First-principles data

NaRhPtSi (space group Cmcm) | r2SCAN | heat of formation: -0.6 eV per atom